| formula | symmetry | case | functional | remark | result |
|---|---|---|---|---|---|
| TiMo2TaSi4 | Pmm2 | +3% uniaxial strain along [010], other dimensions held | r²SCAN | - | mean distance to the nearest neighbour 2.627 Å; shortest distance from Si to its first shell of neighbours 2.589 Å; longest distance from Si to its first shell of neighbours 3.114 Å |
| HfTiO | P3m1 | on the lattice of HfZrO | r²SCAN | - | mean distance to the nearest neighbour 2.318 Å; mean distance from the Ti site to its 3 nearest neighbours 2.302 Å |
| NiPbO3 | #148 | - | r²SCAN | - | mean distance to the nearest neighbour 1.924 Å; lattice constant a 4.906 Å; mean distance from Pb to its 6 nearest neighbours 2.737 Å |
| delafossite AgAlO2 | #166 | +3% shear strain between [0001] and [11-20] | r²SCAN | - | mean distance to the nearest neighbour 1.965 Å; shortest distance from Al to its first shell of neighbours 1.917 Å; longest distance from Al to its first shell of neighbours 1.918 Å |
| K2MoF5 | P4/mmm | - | HSE06 | not the ground state; doubtful: two programs disagree under PBEsol | mean distance to the nearest neighbour 2.271 Å; lattice constant c 4.078 Å; mean distance from the K site to its 10 nearest neighbours 3.020 Å |
| Zn2SnGeP4 | #82 | +3.6% shear strain between [100] and [001] | r²SCAN | - | mean distance to the nearest neighbour 2.365 Å; shortest distance from P to its first shell of neighbours 2.331 Å; longest distance from P to its first shell of neighbours 2.521 Å |
| ZrMo3CN3 | #156 | on the lattice of TiMo3CN3 | r²SCAN | - | mean distance to the nearest neighbour 2.142 Å; mean distance from the Zr site to its 6 nearest neighbours 2.251 Å |
| Ag2Au3Zn | #123 | on the lattice of Ag2Pd3Zn | r²SCAN | - | mean distance to the nearest neighbour 2.706 Å; mean distance from the Au site to its first shell of neighbours 2.823 Å |